Computed values

| Crystal | Space group | System | Method | Computed min. direct gap [eV] | lab value |
|---|---|---|---|---|---|
| zinc-blende GaP(110) | F-43m | film thickness 9.6 Å | PBE0@PBE | 3.043 | bulk GaP (F-43m): smallest direct gap 2.78 eV (298 K, at zone centre) |